Calculated properties

At the SevenNet-0 (machine-learned potential) level, Mo2N2RuTi in Imm2 shows a formation energy from the elements of -0.51 eV per atom.
At the DFT-LDA level, Hf3O8Zr in P1 (remark: doubtful: it includes the strain energy of another functional's geometry) shows a formation energy from the elements of -3.97 eV per atom.
At the r²SCAN+D3(BJ) level, Be2Br3I in Cm shows a formation energy from the elements of -1.20 eV per atom.
According to BLYP, CsKRb2S2 in P-4m2 has a formation energy from the elements of -1.12 eV per atom.
According to AM05, Sc3Sb in Pm-3n has a formation energy from the elements of -0.50 eV per atom.
According to SevenNet-0 (machine-learned potential), GeNi10Sn in C2/m has a formation energy from the elements of -0.13 eV per atom.
According to PET-OMAD-S (machine-learned potential), GePb2Sn in P3m1 has a formation energy from the elements of 0.22 eV per atom.
According to MACE-MPA-0 (machine-learned potential), Nb2Si2TiZr in I4mm has a formation energy from the elements of -0.66 eV per atom.